Calculated properties

## TaRuTe<sub>4</sub> [Pmn2<sub>1</sub>], crystal structure from r²SCAN, cell edges a, b, c in order of increasing length
HSE06 + Boltzmann transport with a constant mean free path results
remark: not checked against measurements; without dispersion, so weakly bound layers or chains may lie too far apart
transverse orbital magnetoresistance Δρ/ρ (averaged over three axes, with field times mean free path at 100 T nm): 2.5 %
transverse orbital magnetoresistance Δρ/ρ (averaged over three axes, with field times mean free path at 1000 T nm): 100 %
longitudinal orbital magnetoresistance Δρ/ρ (averaged over three axes, with field times mean free path at 100 T nm): 1.3 %
longitudinal orbital magnetoresistance Δρ/ρ (averaged over three axes, with field times mean free path at 1000 T nm): 27 %

## Heusler LiAg<sub>2</sub>In [Fm-3m], after r2SCAN structural relaxation
HSE06 + Boltzmann transport with a constant mean free path results
remark: not checked against measurements
transverse orbital magnetoresistance Δρ/ρ (averaged over three axes, with field times mean free path at 100 T nm): 0.87 %
transverse orbital magnetoresistance Δρ/ρ (averaged over three axes, with field times mean free path at 1000 T nm): 21 %
longitudinal orbital magnetoresistance Δρ/ρ (averaged over three axes, with field times mean free path at 100 T nm): 0.30 %
longitudinal orbital magnetoresistance Δρ/ρ (averaged over three axes, with field times mean free path at 1000 T nm): 9.5 %

## LaRu2Ge2 [I4/mmm], r2SCAN structure
r²SCAN + spin-orbit coupling + Boltzmann transport with a constant mean free path results
remark: not checked against measurements
transverse orbital magnetoresistance Δρ/ρ (averaged over three axes, with field times mean free path at 100 T nm): 0.45 %
transverse orbital magnetoresistance Δρ/ρ (averaged over three axes, with field times mean free path at 1000 T nm): 18 %
longitudinal orbital magnetoresistance Δρ/ρ (averaged over three axes, with field times mean free path at 100 T nm): 0.096 %
longitudinal orbital magnetoresistance Δρ/ρ (averaged over three axes, with field times mean free path at 1000 T nm): 2.4 %

## LaNi5P3 [Cmcm], r2SCAN structure, axes a < c < b
r²SCAN + spin-orbit coupling + Boltzmann transport with a constant mean free path results
remark: not checked against measurements
transverse orbital magnetoresistance Δρ/ρ (averaged over three axes, with field times mean free path at 100 T nm): 3.2 %
transverse orbital magnetoresistance Δρ/ρ (averaged over three axes, with field times mean free path at 1000 T nm): 67 %
longitudinal orbital magnetoresistance Δρ/ρ (averaged over three axes, with field times mean free path at 100 T nm): 0.78 %
longitudinal orbital magnetoresistance Δρ/ρ (averaged over three axes, with field times mean free path at 1000 T nm): 11 %

## AgAuCd2 [Fm-3m], r2SCAN structure
PBEsol + Boltzmann transport with a constant mean free path results
remark: not checked against measurements; the lattice has imaginary phonons at 295 K in one or more functionals
transverse orbital magnetoresistance Δρ/ρ (averaged over three axes, with field times mean free path at 100 T nm): 0.63 %
transverse orbital magnetoresistance Δρ/ρ (averaged over three axes, with field times mean free path at 1000 T nm): 22 %
longitudinal orbital magnetoresistance Δρ/ρ (averaged over three axes, with field times mean free path at 100 T nm): 0.38 %
longitudinal orbital magnetoresistance Δρ/ρ (averaged over three axes, with field times mean free path at 1000 T nm): 13 %

## SrHg<sub>2</sub> [Imma], crystal structure from r²SCAN, cell edges a, b, c in order of increasing length
PBEsol + Boltzmann transport with a constant mean free path results
remark: not checked against measurements
transverse orbital magnetoresistance Δρ/ρ (averaged over three axes, with field times mean free path at 100 T nm): 3.4 %
transverse orbital magnetoresistance Δρ/ρ (averaged over three axes, with field times mean free path at 1000 T nm): 70 %
longitudinal orbital magnetoresistance Δρ/ρ (averaged over three axes, with field times mean free path at 100 T nm): 1.5 %
longitudinal orbital magnetoresistance Δρ/ρ (averaged over three axes, with field times mean free path at 1000 T nm): 23 %

## LuNiAl<sub>2</sub> [Cmcm], structure optimized with r2SCAN, axes chosen so that b > c > a
LAK + Boltzmann transport with a constant mean free path results
remark: not checked against measurements
transverse orbital magnetoresistance Δρ/ρ (averaged over three axes, with field times mean free path at 100 T nm): 0.93 %
transverse orbital magnetoresistance Δρ/ρ (averaged over three axes, with field times mean free path at 1000 T nm): 24 %
longitudinal orbital magnetoresistance Δρ/ρ (averaged over three axes, with field times mean free path at 100 T nm): 0.38 %
longitudinal orbital magnetoresistance Δρ/ρ (averaged over three axes, with field times mean free path at 1000 T nm): 8.8 %

## TlCu<sub>4</sub>Se<sub>3</sub> [P4/mmm], after r2SCAN structural relaxation
LAK + Boltzmann transport with a constant mean free path results
remark: not checked against measurements
transverse orbital magnetoresistance Δρ/ρ (averaged over three axes, with field times mean free path at 100 T nm): 1.4 %
transverse orbital magnetoresistance Δρ/ρ (averaged over three axes, with field times mean free path at 1000 T nm): 56 %
longitudinal orbital magnetoresistance Δρ/ρ (averaged over three axes, with field times mean free path at 100 T nm): 0.83 %
longitudinal orbital magnetoresistance Δρ/ρ (averaged over three axes, with field times mean free path at 1000 T nm): 31 %